When SnCo$_8$Ge (C2/m) is calculated with r2SCAN meta-GGA, the formation energy from the elements is 0.23 eV per atom.